| crystal | space group | system | functional | remark | result | experiment |
|---|---|---|---|---|---|---|
| chalcopyrite AgInS2 | I-42d | Co replacing In, 1 in 8 | r²SCAN | - | lattice constant a 5.859 Å; lattice constant c 11.17 Å; mean distance from the doped site to its 4 nearest neighbours 2.247 Å; change in volume per atom -2.523 % | - |
| scheelite-type LiBiF4 | - | (001) surface, 11.2 Å film | LDA | - | theoretical band gap 4.27 eV | - |
| ZrMnGe | - | (001) film, about 14 Å thick (on the ordered crystal's own axes), with Hf for the outermost Zr | HSEsol | - | net moment 0.91 μB/atom | - |
| W3Mo2Ni | Amm2 | (010) surface, 4.8 Å film | r²SCAN | - | density of states within about 0.2 eV of the Fermi level 1.146 states/eV per atom | - |
| La4Sc | I4/mmm | (110) surface, 5.1 Å film | GGA-PBEsol | - | density of states within about 0.2 eV of the Fermi level 2.273 states/eV per atom | - |
| SrH2S2 | P-3m1 | ultrathin sheet, 1 layer | HSE06+D3 | - | mean electron mass 0.56 m_e | - |
| Ni5SiSe2 | - | neutral Se vacancy in a sheet, 32-atom cell, from the pure elements | GGA-PBEsol | - | defect formation energy 2.11 eV | - |
| BaPbCl4 | P4/mmm | (101) surface, 12.2 Å film | r²SCAN | - | electron affinity 3.53 eV | - |
| As2OS2 | P1 | ultrathin sheet, 2 layers | HSE06+D3 | - | theoretical smallest direct gap 2.658 eV | - |
| SnGe5SeTe5 | P1 | Cu replacing Sn, 1 in 4 | HSE | doubtful: it includes the strain energy of another functional's geometry | substitution energy 0.47 eV | - |
| Mg3AuZn2 | P4/mmm | (110) surface, 4.7 Å film | WC | doubtful: it includes the strain energy of another functional's geometry | surface energy 1.01 J/m2 | - |
| ScIBr | P21/m | sheet, 3 layers | r²SCAN | - | theoretical band gap 0.00 eV | - |
| Ni10Si2SeS3 | Amm2 | - | SG4 | doubtful: it includes the strain energy of another functional's geometry | energy of mixing from Ni5SiSe2 and Ni5SiS2 in the I4/mmm structure -0.831 meV/atom | - |
| ilmenite LiNbO3 | - | - | TASK | - | theoretical widest gap near the Fermi level 4.928 eV; theoretical gap between filled and empty levels 4.928 eV | LiNbO3 (trigonal, R3c): band gap 4.0 eV |
| Zr2PtGe | P21/m | (010) surface, 3.9 Å film | HSE | - | density of states within about 0.2 eV of the Fermi level 0.792 states/eV per atom | - |
| VWMo2Si8 | Cmm2 | - | GGA-PBEsol | - | density of states within about 0.4 eV of the Fermi level 0.266 states/eV per atom; shear modulus (Hill average) 167.1 GPa; Young's modulus (Hill average) 397.8 GPa; Poisson's ratio (Hill average) 0.190; longitudinal speed of sound in a polycrystal 7.974 km/s; transverse speed of sound in a polycrystal 4.932 km/s | - |
| Fe6Ge2P | P-62m | (10-10) surface, 5.5 Å film | r²SCAN | - | surface energy 1.60 J/m2 | - |
| cubic ZnTe | - | Nb replacing Zn, 1 in 16 | r²SCAN | - | net spin moment of the cell 3 μB; largest spin moment on one atom 1.981 μB | - |
| V4W | R-3m | - | PET-OMat-S (machine-learned potential) | - | bulk modulus 189 GPa | - |
| L12 TiAl3 | Pm-3m | Mo replacing Ti, 1 in 8 | WC | - | density of states within about 0.4 eV of the Fermi level 0.596 states/eV per atom | - |
| Cd2Hg5Te7 | I-4m2 | - | HSE | - | theoretical widest gap near the Fermi level 0.294 eV; theoretical gap between filled and empty levels 0.294 eV | - |
| K2NiF4-type Ba2ZrO4 | - | (100) surface, 4.2 Å film | HSE | - | ionization energy 4.69 eV | - |
| Au8Sn | I4/mmm | (001) surface, 8.2 Å film | BEEF-vdW | - | work function 5.07 eV | - |
| La2Pd3AgP4 | P-4m2 | neutral Pd vacancy (4-fold site), 40-atom cell | optB88-vdW | - | density of states within about 0.4 eV of the Fermi level 0.325 states/eV per atom | - |
| Ti7VC4 | R3m | - | PET-OMat-S (machine-learned potential) | - | elastic constant C44 51.21 GPa; Poisson's ratio (Hill average) 0.312 | - |
| CsLaTe2 | R-3m | - | M06-SX | - | theoretical widest gap near the Fermi level 2.517 eV; theoretical gap between filled and empty levels 2.517 eV | - |
| Ba2SrCaO4 | P4/mmm | - | SCAN+rVV10 | doubtful | hole mass (harmonic mean over directions) 0.864 m_e | - |
| HfGe | Fm-3m | (001) surface, 5.4 Å film | optB88-vdW | - | surface energy 1.17 J/m2 | - |
| Y2Ta2C3 | P-1 | neutral C vacancy (next to 2 Ta), 35-atom cell | HSE | - | density of states within about 0.4 eV of the Fermi level 0.377 states/eV per atom | - |
| Zr4AuAg | P4/mmm | (110) surface, 9.2 Å film | HSE | - | theoretical band gap 0.00 eV | - |
| Ca2Ru2O7 | I41/amd | Zn replacing Ru, 1 in 8 | BEEF-vdW | - | substitution energy 1.30 eV | - |
| NiAgCu2 | R3m | (11-20) surface, 7.9 Å film | r2SCAN+rVV10 | - | density of states within about 0.2 eV of the Fermi level 0.489 states/eV per atom; spin polarisation near the Fermi level -26.39 %; largest spin moment on one atom 0.760 μB | - |